DFT results

1. C₂₅H₂₃NS [C2]: PBEsol+D3 calculated minimum direct band gap 1.956 eV